Calculated properties

GGA-PBEsol gives the Zn(Li) defect (14-fold site) in Al4Li3Mg (P-4m2, #115) (1 of 12 replaced) an electronic density of states near the Fermi level (within about 0.4 eV) of 0.325 states/eV per atom.